compound & space group & functional & result \\
\hline
HgIn$_2$F$_2$ & I4/mmm, tetragonal & r2SCAN & VLT (10 nm film) 30 %; width of the energy range where the principal components of Re ε differ in sign 0.00 eV; mean interband ε″ (800–2500 nm) 0.08 \\
SrBiSbO$_6$ & P-31c, trigonal & r²SCAN + SOC & hole-band spin splitting 0.00 meV; spin-splitting parameter α of the valence band 0.00 eV Å; CB spin splitting 0.00 meV; conduction-band spin-splitting coefficient α 0.00 eV Å \\
MgV2O2(BO3) & Pbam & r²SCAN+U & conduction-band density-of-states effective mass 7.6 m₀; effective density of states for electrons at T = 300 K 5.3e+20 cm⁻³; energy difference from the first conduction band to the next with the same spin 0.00 eV; effective mass of a hole (m*$_h$) 22 m₀; m$_h$* (DOS) 16 m₀; effective DOS N$_v$ (T = 300 K) 1.6e+21 cm⁻³ \\
YCdInCl$_6$ & P-31c, trigonal & r²SCAN+rVV10 & in-plane electron effective mass m*$_{ab}$ 0.64 m₀; c-axis electron effective mass 1.3 m₀ \\